Calculated properties

According to DFT-LDA, In2PSb (Cm) (-1.5% biaxial strain in the (001) plane) has a cell volume per atom of 22.8 A^3/atom.

According to DFT (PBE), Sn₃Se₂Te (P3̄m1) (remark: without LO-TO splitting) has a maximum zone-center phonon frequency (no LO-TO splitting) of 146 cm-1.

At the HSE06@PBE level, GeHfO₄ (Cmmm) shows a computed bandgap of 3.17 eV.

At the DFT (r2SCAN) level, Pt3CoGeSi3 (Pm) (-0.5% biaxial strain in the (001) plane) shows a cell volume per atom of 14.4 A^3/atom.

According to LAK, ScFe₂BiO₆ (R3) has a DOS near EF (about ±0.2 eV) of 0.429 states/eV per atom, a DOS spin polarization near EF of -100 % and a largest single-site spin moment (m_max) of 4.010 Bohr magnetons.

According to DFT (r2SCAN), NaMg4LaSb4 (P2/m) (remark: doubtful: it includes the strain energy of another functional's geometry) has an E_form of -0.79 eV/atom.

At the DFT (PBEsol) level, Ge₃Si₅ (Cm) shows a softest optical mode frequency at q = 0 (negative if unstable) of 75.55 cm-1.

According to DFT (PBEsol), IrCo2Ni (P3m1) has a DOS near EF (about ±0.2 eV) of 1.326 states/eV per atom, a DOS spin polarization near EF of -20.06 % and a largest single-site spin moment (m_max) of 1.771 Bohr magnetons.

According to DFT (PBE), FeWSn₂ (P2₁) ((010)-plane biaxial strain: +1.6%) has a maximum distance from W to its first-shell neighbors of 3.085 Å and an out-of-plane strain normal to (010) of -1.239 %.

At the DFT (PBE) level, SrPbTi₂O₆ (Imm2) shows an average electron effective mass of 0.82 mₑ.

According to DFT-LDA, Fe₃Co₂Mn (P4/mmm) (same cell size and shape as Fe₃Co₂Pt) has a magnetic moment per atom of 2.36 μB/atom.

According to PET-OMat-S (machine-learned potential), YCr₅Fe₇ (Imm2) ((001)-plane biaxial strain: -2%) has a cell volume per atom of 12.1 A^3/atom.

At the vdW-DF-cx level, LaIrSi₃ (I4mm) ((110)-plane biaxial strain: -2.25%) shows a DOS near EF (about ±0.2 eV) of 0.326 states/eV per atom, an E_strain of 13.91 meV/atom and an average of the two in-plane principal stresses (tension taken as positive) of -5.590 GPa.

In the lab, MgTiO3 (R-3) at ambient pressure shows a density of 3.89 g/cm³. At the DFT (PBEsol) level, MgTiO3 (Pm-3m) (at 8 GPa) shows a lattice parameter a of 3.754 Å, a D_calc of 3.771 g/cc, a nearest-neighbor distance averaged over all atoms of 2.033 Å and a mean distance d_avg of the 12 nearest atoms from the Mg site of 2.655 Å.

According to PET-MAD-S 1.6 (machine-learned potential), Sb₂S₂Te (I4/mmm) has a cell volume per atom of 25.6 A^3/atom.

According to DFT (r2SCAN), Pb₂ZnTe₃ (I4/mmm) has a cell volume per atom of 31.7 A^3/atom.